First-principles data

An O atom (bonded to 3 Hf at 1.97 to 2.09 Å; 3.8 Å from the defect's centre; 3.2 Å into the amorphous HfO2 from the other interface) at an O vacancy (charge +1; spin moment 1 μB; 5.5 Å into the amorphous HfO2 from the interface) in a stack of amorphous HfO2 on amorphous SiO2 was studied in HSE06 ΔSCF (remark: atoms' shifts narrowly missed their lab check; one small model of the interface; the mean of any spin-split line), where its ΔE$_B$(O 1s) relative to the same atom in the defect-free system equals 0.27 eV.